Computed values

Within r2SCAN+rVV10, a single W adatom on the Cu(100) surface alloy with 25 at.% Sn in the outermost layer (remark: the adatom is metastable, as it's lower once it enters or rearranges the surface; the added element's arrangement is assumed) is found to have a closest Cu separation at the energetically most favourable adsorption site of 2.47 Å, a height above the topmost atom of the clean surface at the most stable adsorption site of 1.34 Å, an atoms-in-molecules (AIM) charge at the lowest-energy site of 0.23 e and an adatom local spin magnetic moment, magnitude, by Hirshfeld analysis at the energetically most favorable site of 3.39 Bohr magnetons.